Computed values

CoK6S4 (P63mc) by r²SCAN → D_calc 2.23 g/cm³, formation energy with respect to competing phases -5 meV per atom, cohesive energy 3.14 eV atom⁻¹
AlInN2Ti4 (P-3m1) by r2SCAN+rVV10 → D_calc 5.52 g/cm³, formation energy with respect to competing phases 5 meV per atom, cohesive energy 5.74 eV atom⁻¹, density of states at the Fermi level 0.45 per eV per atom
Fe3ZnC (R-3m) by r²SCAN → D_calc 7.18 g/cm³, formation energy with respect to competing phases 97 meV per atom, cohesive energy 4.53 eV atom⁻¹, density of states at the Fermi level 0.34 per eV per atom
chalcopyrite copper aluminum disulfide by r2SCAN+rVV10 → D_calc 3.53 g/cm³, formation energy with respect to competing phases -53 meV per atom, cohesive energy 4.48 eV atom⁻¹ [measured: density 3.47 g/cm³ (chalcopyrite)]
AuYZn4 (P-6m2) by r²SCAN → D_calc 8.77 g/cm³, formation energy with respect to competing phases 17 meV per atom, cohesive energy 2.67 eV atom⁻¹, density of states at the Fermi level 0.33 per eV per atom
La3NaTe4 (I4/mmm) by r2SCAN+rVV10 → D_calc 5.87 g/cm³, formation energy with respect to competing phases -4 meV per atom, cohesive energy 4.73 eV atom⁻¹, density of states at the Fermi level 0.47 per eV per atom
wurtzite-stannite copper zinc germanium sulfide (Pmn21) by r²SCAN → D_calc 4.41 g/cm³, formation energy with respect to competing phases 6 meV per atom, cohesive energy 3.68 eV atom⁻¹ [measured: density 4.35 g/cm³ (orthorhombic wurtz-stannite, calculated from X-ray cell)]
AuO4V (P-1) by r2SCAN+U → D_calc 7.20 g/cm³, formation energy with respect to competing phases 70 meV per atom
CdHg3Te4 (P-43m) by r2SCAN+rVV10 → D_calc 7.32 g/cm³, formation energy with respect to competing phases 4 meV per atom, cohesive energy 1.94 eV atom⁻¹
VW2MnB4 (Imm2) by r²SCAN → D_calc 11.18 g/cm³, formation energy with respect to competing phases 20 meV per atom, cohesive energy 6.62 eV atom⁻¹, density of states at the Fermi level 0.37 per eV per atom
Co2RuGa (Fm-3m) by r²SCAN → D_calc 9.64 g/cm³, formation energy with respect to competing phases 86 meV per atom, cohesive energy 4.73 eV atom⁻¹, density of states at the Fermi level 0.25 per eV per atom
perovskite holmium scandate by HSE06 → D_calc 7.08 g/cm³, formation energy with respect to competing phases 34 meV per atom
Nb5Si3 (I4/mcm) by r²SCAN → D_calc 7.07 g/cm³, formation energy with respect to competing phases -61 meV per atom, cohesive energy 6.49 eV atom⁻¹, density of states at the Fermi level 0.37 per eV per atom [measured: density 7.13 g/cm³ (α, X-ray)]
AlCd2CuS4 (I-4) by r²SCAN → D_calc 4.27 g/cm³, formation energy with respect to competing phases 7 meV per atom, cohesive energy 3.56 eV atom⁻¹
K2O9Si3Ti (R3) by r²SCAN → D_calc 2.73 g/cm³, formation energy with respect to competing phases 5 meV per atom, cohesive energy 6.03 eV atom⁻¹
Sn2OF5 (C2/m) by r²SCAN → D_calc 5.05 g/cm³, formation energy with respect to competing phases -17 meV per atom, cohesive energy 4.21 eV atom⁻¹